DFT results

As measured, CdGeP2 (chalcopyrite, I-42d) has a density of 4.48 g/cm³. Calculations on cadmium germanium phosphide (space group Cm) with GGA-PBEsol yield a lattice constant a of 6.943 Å, a lattice constant b of 4.013 Å, a lattice constant c of 6.930 Å, a density of 4.506 g/cm³, a mean distance to the nearest neighbour of 2.365 Å and a mean distance from P to its 4 nearest neighbours of 2.455 Å. Calculations on gallium substituting for vanadium (Ga_V) in alpha-Sr₂VO₄ (1 in every 5 substituted) with r²SCAN yield a lattice constant a of 3.817 Å, a lattice constant c of 12.59 Å, a mean distance from the doped site to its 6 nearest neighbours of 1.980 Å and a change in volume per atom of 0.341 %. With r²SCAN, we obtain for lead substituting for antimony (Pb_Sb) in LaAuSb (space group P6₃/mmc) (1 in every 12 substituted) a lattice constant a of 4.683 Å, a lattice constant c of 17.19 Å, a mean distance from the doped site to its 3 nearest neighbours of 2.848 Å and a change in volume per atom of 0.210 %. Calculations on Ta2Mo2S7Te (space group P3m1) with r²SCAN+D3(BJ) yield a lattice constant a of 3.249 Å and a lattice constant c of 25.18 Å. With r²SCAN, we obtain for Bi substituting for Sb (4-fold site) in BaPdAgSb2 (space group Cmme) (1 in 12) a lattice constant a of 6.810 Å, a lattice constant b of 6.833 Å, a lattice constant c of 11.13 Å, a mean distance from the doped site to its 4 nearest neighbours of 2.811 Å and a change in volume per atom of 0.670 %. Calculations on rhenium substituting for silicon (Re_Si) in wurtzite-stannite MgCu₂SiS₄ (1 in every 4 substituted) with HSE yield a lattice constant a of 7.610 Å, a lattice constant b of 6.488 Å, a lattice constant c of 6.220 Å, a mean distance from the doped site to its 4 nearest neighbours of 2.254 Å and a change in volume per atom of 1.159 %. With r²SCAN+rVV10, we obtain for PbGeI4 (space group C2/m) a lattice constant a of 14.22 Å, a lattice constant b of 4.364 Å, a lattice constant c of 7.689 Å and a β of the conventional cell of 100.7 °. With r²SCAN, we obtain for Ir substituting for Ru in RuTlF6 (space group R-3) (1 in 4) a lattice constant a of 5.518 Å, a lattice constant c of 15.49 Å, a mean distance from the doped site to its 6 nearest neighbours of 1.891 Å and a change in volume per atom of -0.129 %.